Calculated properties

IrCo2Ni (P3m1) was studied in PET-OMat-S (machine-learned potential), where its volume per atom equals 12.1 Å3/atom.
Within DFT (PBEsol), ZrGe3O8 (C222) is found to have a ΔEf of -2.10 eV per atom.